Simulation summary

According to DFT-PBE, the scheelite-type O4PbW (001) surface (thickness t = 9.2 Å) has an IP of 7.3 eV.
According to PBE+D3(BJ), a two-dimensional (2D) nanosheet of CuO2Sn (P4mm) (layer count 2) has a mean nearest-neighbour distance of 2.025 angstrom, a distance between the outermost atomic planes of 5.912 angstrom and an average interlayer spacing of 4.349 angstrom.